With r2SCAN, we obtain for Sn₂Sr₆Ge [P6̄2m, no. 189] a wavelength (dip in reflectance) of 410 nm and a reflectance (dip in reflectance) of 37 %.

With r2SCAN, we obtain for Pd₂LaSi [Cmcm, no. 63] a unscreened plasma energy of free electrons of 4.37 eV, a least unscreened plasma energy over polarisations of 4.18 eV, a lowest plasmon of 10.96 eV, a plasmonic quality −ε1/ε2 at 633 nm of 0.28, a sunlight absorbed by an opaque piece of 44 % and a daylight through a 10 nm film of 38 %.